Calculated properties

CaRh₂B₂ (calcium rhodium boride) (Fddd)
functional: r2SCAN
D_calc: 6.19 g/cc
formation energy ΔE_cp relative to the most competing phases: -39 meV/atom
crystal binding energy relative to isolated atoms: 5.77 eV/atom
N(E_F): 0.16 per eV per atom